Computed values

ZrPt3B [Pm-3m] by PBEsol => density of states within about 0.2 eV of the Fermi level 0.879 states/eV per atom
VW [Cmmm] by HSE06 => density of states within about 0.2 eV of the Fermi level 0.696 states/eV per atom, mean Fermi velocity 6.127 10⁵ m/s
YCo₂Ge₂ [I4/mmm], under biaxial strain of -1.5% in the (001) plane by WC => density of states within about 0.2 eV of the Fermi level 0.547 states/eV per atom
Ti2V3Fe [R-3m] by r2SCAN => density of states within about 0.2 eV of the Fermi level 0.869 states/eV per atom
TiMo₂Co [Imm2] by HSE06 => density of states within about 0.2 eV of the Fermi level 0.463 states/eV per atom, spin polarisation near the Fermi level 1.41 %, largest spin moment on one atom 1.954 μB
WMoRu [P4/nmm] by r2SCAN+SOC => density of states within about 0.2 eV of the Fermi level 0.677 states/eV per atom
V₂NAs [P6₃/mmc] by HISS+SOC (remark: doubtful: it relaxed to a cell whose proportions differ from the given one's by over 8%) => density of states within about 0.2 eV of the Fermi level 0.400 states/eV per atom
La3CAs [Pm-3m], on the lattice of La3CSb by r2SCAN => density of states within about 0.2 eV of the Fermi level 0.727 states/eV per atom, Drude plasma energy (mean over directions) 4.271 eV, resistivity times mean free path, ρλ (mean over directions) 14.34 10⁻¹⁶ Ω m²
InGaBi2 [P-4m2], on the lattice of InGaSb2 by TASK => density of states within about 0.2 eV of the Fermi level 0.015 states/eV per atom
PtAgIn6 [P-6m2] by HSE12s+SOC => density of states within about 0.2 eV of the Fermi level 0.396 states/eV per atom
AgCu7 [P4/mmm] by LDA => density of states within about 0.2 eV of the Fermi level 0.298 states/eV per atom
MoCu₃ [P4/mmm], cell parameters taken from TaCu₃ by LDA => density of states within about 0.2 eV of the Fermi level 0.616 states/eV per atom, mean Fermi velocity 4.702 10⁵ m/s
Sr₂RuGa [R3m], at 4.5 gigapascals by LDA (remark: doubtful: it relaxed to a cell whose proportions differ from the given one's by over 8%) => density of states within about 0.2 eV of the Fermi level 0.866 states/eV per atom, mean Fermi velocity 2.747 10⁵ m/s
Hf₃ZrC [Pm-3m] by SCAN => density of states within about 0.2 eV of the Fermi level 1.226 states/eV per atom
MoGeP [P4/nmm] by HISS => density of states within about 0.2 eV of the Fermi level 0.620 states/eV per atom, shear modulus (Hill average) 57.51 GPa, Young's modulus (Hill average) 157.3 GPa, elastic constant C11 218.2 GPa, elastic constant C12 174.2 GPa, elastic constant C13 175.8 GPa
V₃Ru [Fm-3m] by LDA => density of states within about 0.2 eV of the Fermi level 0.538 states/eV per atom, mean Fermi velocity 5.153 10⁵ m/s
YCuNiB₂C [I-4m2] by r2SCAN => density of states within about 0.2 eV of the Fermi level 0.454 states/eV per atom, Drude plasma energy (mean over directions) 4.737 eV, Drude plasma energy (in the basal plane) 4.970 eV, Drude plasma energy (along c) 4.234 eV, resistivity times mean free path, ρλ (mean over directions) 11.00 10⁻¹⁶ Ω m², resistivity times mean free path, ρλ (in the basal plane) 9.639 10⁻¹⁶ Ω m²
AuCu2SiS4 [I-42m] by LDA => density of states within about 0.2 eV of the Fermi level 0.633 states/eV per atom
YPt₂Ag [I4/mmm] by BEEF-vdW => density of states within about 0.2 eV of the Fermi level 0.288 states/eV per atom, mean Fermi velocity 7.419 10⁵ m/s
CaLaAuCu [P3m1], cell parameters taken from CaLaIrCu by HSE06 => density of states within about 0.2 eV of the Fermi level 0.666 states/eV per atom, mean Fermi velocity 3.682 10⁵ m/s
AuAs [Cmcm], cell parameters taken from AuSb by r2SCAN => density of states within about 0.2 eV of the Fermi level 0.444 states/eV per atom, mean Fermi velocity 5.835 10⁵ m/s
Ti₂RuPdGa₂ [P-6m2], at 12 gigapascals by PBEsol => density of states within about 0.2 eV of the Fermi level 0.548 states/eV per atom
LaTaNbCu₂ [I-4m2] by optB88-vdW => density of states within about 0.2 eV of the Fermi level 1.322 states/eV per atom
CaNiGeSi₂ [I4mm] by HSE06 => density of states within about 0.2 eV of the Fermi level 0.236 states/eV per atom